Computed values

AuCr3O8 (space group C2/m, monoclinic) by hybrid DFT (HSE06) -> sizes of the largest moments within atomic spheres (Cr) 2.36 μB
RbAgCoCl4 (space group P21/m, monoclinic) by hybrid DFT (HSE06) -> sizes of the largest moments within atomic spheres (Co) 2.58 μB
Na2NiMnO4 (space group P2/m) by hybrid DFT (HSE06) -> sizes of the largest moments within atomic spheres (Mn) 2.70 μB, sizes of the largest moments within atomic spheres (Ni) 1.68 μB
Rb2RhTe3O12 (space group R-3m, rhombohedral) by hybrid DFT (HSE06) -> sizes of the largest moments within atomic spheres (Rh) 0.57 μB
Tl2NiCl5 (space group P4/mmm) by hybrid DFT (HSE06) -> sizes of the largest moments within atomic spheres (Ni) 1.01 μB
Sr3CoNbO7 (space group P1, triclinic) by hybrid DFT (HSE06) -> sizes of the largest moments within atomic spheres (Co) 2.97 μB, sizes of the largest moments within atomic spheres (O) 0.15 μB
CsAg2CrCl8 (space group P-1) by hybrid DFT (HSE06) -> sizes of the largest moments within atomic spheres (Cr) 2.77 μB, sizes of the largest moments within atomic spheres (Ag) 0.41 μB, sizes of the largest moments within atomic spheres (Cl) 0.22 μB
Ni3Au3Te8 (space group R-3m) by hybrid DFT (HSE06) -> sizes of the largest moments within atomic spheres (Ni) 0.97 μB